CuNiF₅ (C2) by r2SCAN+U → density ρ 4.73 g/cm3
MnPtBi (F-43m) by r²SCAN → volume per atom 21.7 Å^3/atom
barium monouranate (BaUO₄) (P2₁/c) by r²SCAN → E_f -3.39 eV/atom; vs experimental value: BaUO4 (Pbcm): formation enthalpy = -1997.1 kJ/mol, or -3.4498 eV/atom
ScNiInAl₄ (P4/mmm) by r²SCAN → volume per atom 17.0 Å^3/atom
Ba2LaTaO6 (P21/c) by GGA-PBE → density ρ 6.97 g/cm3, E_compound − E_competing phases -9 meV/atom, E_coh 6.58 eV/atom
BaAu₂O₄ (Fmmm) by r²SCAN → net spin moment 0.00 Bohr magnetons per atom
Tl2MgBr4 (Cmmm) by r2SCAN+rVV10 → calculated band gap 2.23 eV
SbBO₃ (P2₁3) by r²SCAN → volume per atom 24.3 Å^3/atom
Na3Fe2S4 (Cmmm) by GGA-PBEsol → density ρ 2.78 g/cm3, density of states at the Fermi energy 0.15 per eV per atom; vs experimental value: Na3Fe2S4 (Pnma): density = 2.71 g/cm³ (X-ray density, X-ray diffraction)
Zr₈O (Fm3̄m) by r²SCAN → density ρ 6.58 g/cm3, E_coh 5.98 eV/atom, density of states at the Fermi energy 1.056 per eV per atom
Sr₂SnWO₆ (P2₁/c) by r2SCAN+U → volume per atom 14.6 Å^3/atom
silicon(II) chloride (SiCl₂) (R3̄) by r2SCAN+D4 → E_f -1.15 eV/atom